[r²SCAN+rVV10] polar orthorhombic (Pca21) ZrO2 with Bi on 18.8% of the cation sites and compensating vacancies on 4.69% of the O sites, stress-free, one quasi-random Zr26Bi6O61 cell, uniform polarization reversal with oxygen crossing the cation planes, through Pbcm (remark: not checked against measurements; a more distorted form of the stress-free polar phase is lower): barrier height for polarization switching = 148.0 meV per formula unit, energy of the switched state referenced to the as-built state, dopants staying on the same sites = 48.6 meV per formula unit, ½ΔP on switching, c-axis component = 66.8 μC/cm2
[detailed balance with unit sticking on optB88-vdW//rev-vdW-DF2] adsorbed SiF2 on Ru(0001) (remark: the same calculation in rev-vdW-DF2 missed its lab check on binding energies): desorption rate constant at 200 °C, log10(k/s⁻¹) = -11.3, desorption rate constant at 300 °C, log10(k/s⁻¹) = -6.5, desorption rate constant at 400 °C, log10(k/s⁻¹) = -3.1
[transition-state theory on optB88-vdW//r²SCAN+rVV10] amorphous Al2O3 with 7.2 OH/nm², reaction MoCl5 → MoCl4* + Cl* at a full inhibitor layer of CF3C2H4SH (bound by CF3C2H4SH + OH* → C3H4SF3* + H2O; 2.7 per nm²), less one molecule per cell,, supercell area 1.11 nm², p_gas = 10 Pa (remark: not checked against measurements; from a constrained structure, not a true saddle; one patch of a glass that a learned potential made; the slab has a lower form; with estimated vibrations): log10[k(400 °C)/s⁻¹] for the adsorbed precursor state reacting = 2.0
[ωB97M-V//r²SCAN+rVV10] hydroxylated α-cristobalite SiO2(101) (4.9 single silanols/nm²), reaction O-H* + MoOCl4 → O-MoOCl3* + HCl, A = 1.63 nm² per cell (remark: r2SCAN+rVV10 missed its lab check on barriers; a lower path may exist): barrier height measured from the adsorbed state = 0.92 eV, ΔETS (vs. separated reactants) = -0.05 eV
[rev-vdW-DF2] cyclo[CCCHCHCH](a) → CCHCHCHC(a) step on a NiAl(110) slab with mixed Al–Ni termination (remark: this method missed its lab check): reaction barrier measured from the adsorbed reactant = 0.70 eV
[RPBE on r²SCAN geometries] dimerized Si(100) (2×1) with a single F chemisorbed on every dimer atom, one impact of a neutral 25 eV Ar atom, incident along the normal, on a line that passes 1.31 Å from Si 2.5 Å below the top and 0.63 Å from Si 3.9 Å below the top, slab at 0 K, at the moment of the greatest force on the projectile (remark: not checked against measurements; one trajectory, not a mean): potential energy change ΔE_pot from the resting slab and far-off projectile = 10.57 eV
[r²SCAN-D4//ωB97X-D3(BJ)] dissociative ionization of gas-phase MnI(CO) by electron impact to give Mn(CO)⁺ + I + 2e⁻ (remark: not checked against measurements): thermochemical threshold Eth(0 K) = 10.18 eV
[ωB97X-D3(BJ)] gaseous GeMe2I⁺, singlet, cation of: iododimethylgermanium: Ge–C interatomic distance (central atom to ligand) = 1.912 Å, R_Ge–I = 2.391 Å, θ(C–Ge–C) = 125 deg, minimum C-Ge-I angle = 117 deg, max. bond angle C-Ge-I = 118 deg